Computed values

Ba2ErNbO6 (space group Fm-3m) was studied in r2SCAN, where its highest-frequency O NQR line equals 0.195 MHz.

CoNi6Rh2 intermetallic (space group C2/m) was studied in r2SCAN, where its electric field gradient Vzz at Co equals 2.26 ×10²¹ V/m², its EFG asymmetry parameter η at the Co site equals 0.43, its modulus of the cobalt nuclear quadrupole coupling e²Qq/h equals 23.0 MHz, its highest-frequency Co NQR line equals 4.83 MHz, its electric field gradient Vzz at Rh equals -1.06 ×10²¹ V/m² and its EFG asymmetry parameter η at the Rh site equals 0.74.

Within r2SCAN, Ti8Mo2Fe intermetallic (space group C2/m) is found to have a formation energy of 0.0 eV/atom.

Within HSE06, Mg3B7O13F boracite is found to have a calculated electronic band gap of 7.1 eV.

the francium copper chromium sulfide Fr2CuCrS4 (space group Fddd) was studied in r2SCAN+rVV10, where its electric field gradient Vzz at Cr equals -1.34 ×10²¹ V/m², its EFG asymmetry parameter η at the Cr site equals 0.34, its modulus of the chromium nuclear quadrupole coupling e²Qq/h equals 4.86 MHz, its highest-frequency Cr NQR line equals 2.48 MHz, its electric field gradient Vzz at S equals -5.17 ×10²¹ V/m² and its EFG asymmetry parameter η at the S site equals 0.21.

Within r2SCAN, CaCuIn6 (space group P4/mmm) is found to have an average volume of calcium atoms by Bader partitioning of 17.4 Å3, an average volume of copper atoms by Bader partitioning of 17.1 Å3 and an average volume of indium atoms by Bader partitioning of 27.7 Å3.

Al3O3N (space group R-3m) was studied in r2SCAN, where its C11 equals 461 GPa, its C12 equals 141 GPa, its C13 equals 96.9 GPa, its C33 equals 516 GPa, its C44 equals 137 GPa and its C14 equals 52.5 GPa.

LaMg3Ir (space group P21/m) was studied in r2SCAN, where its average volume of lanthanum atoms by Bader partitioning equals 24.0 Å3, its average volume of magnesium atoms by Bader partitioning equals 16.4 Å3 and its average volume of iridium atoms by Bader partitioning equals 43.5 Å3.